We ran PBEsol+DMFT on a neutral V vacancy in K2BaMnV2O8 [P-3m1] (28-atom cell) and found that its largest lasting moment of a d shell in the paramagnet is 3.780 μB and its largest instantaneous moment of a d shell is 3.892 μB.